{"formula": "TiSiC2", "sg": "P3m1, trigonal", "case": "(11-20)-oriented surface", "xc": "DFT (r2SCAN)", "work function [eV]": 4.70}